Computed values

compound & space group & functional & result \\
\hline
Li3 Pa1 Pb2 Se6 & C2/m & HSE06 & calculated bandgap 1.97 eV \\
SrCoO3 & C2221 & r2SCAN+U & antiferromagnetic ordering temperature 34 K; T_MF 56 K; asymptotic Curie temperature 30 K; magnon band width 54 meV; max. magnon speed 4.3 km s⁻¹ \\
Cs4 Mo3 O20 U3 & P1 & r2SCAN shifted to the HSE06 gap & n (λ = 589 nm, E at 20° to c) 1.88; refractive index at 589 nm for light polarized at 23° to b 1.89; refractive index for 589 nm light polarised at an angle of 25° to the a-axis 1.92 \\
Li3NbO4 & Pmn21 & r2SCAN shifted to the HSE06 gap & direct absorption edge (α = 1 μm⁻¹) 7.12 eV; calculated absorption edge offset above E_g 0.17 eV; direct absorption edge (α = 10 μm⁻¹) 7.15 eV; α at 589 nm (direct transitions only) 0.00 per μm; photovoltaic efficiency limit of a 0.5 μm film from direct optical transitions 0.0 % \\